formula & case & functional & remark & potential energy V (zero for the slab at rest with the projectile far away) [eV] \\
\hline
graphite cut parallel to the (0001) plane & one impact of a neutral 14 eV Ar atom, polar angle of incidence 60°, impact parameters of 1.74 Å and 1.03 Å with respect to two first-layer C atoms, surface temperature 0 K, evaluated when the force on the projectile peaks & RPBE on r2SCAN geometries & not checked against measurements; one trajectory, not a mean & 2.81 \\
Br-passivated 2×1 Si(100) surface with each dimer atom capped by a single Br & one impact of a neutral 50 eV Ar atom, incident along the normal, aimed at a point 0.1 Å from the highest atom, which is Br, on a line that passes 0.10 Å from Br 2.1 Å above the top and 0.70 Å from Si at the top, slab at 0 K, at the moment of the greatest force on the projectile & PBEsol on r2SCAN geometries & not checked against measurements; one trajectory, not a mean & 33.77 \\
clean Pt(111) & one impact of a neutral 6.8 eV Xe atom, polar angle of incidence 45°, impact parameters of 1.34 Å and 1.03 Å with respect to two first-layer Pt atoms, surface temperature 0 K, evaluated when the force on the projectile peaks & r²SCAN & not checked against measurements; one trajectory, not a mean & 2.97 \\
clean W(100) & one impact of a neutral 8 eV He atom, incident along the normal, on a line that passes 1.65 Å from W at the top and 1.80 Å from W at the top, slab at 0 K, at the moment of the greatest force on the projectile & RPBE on r2SCAN geometries & not checked against measurements; one trajectory, not a mean & 7.93 \\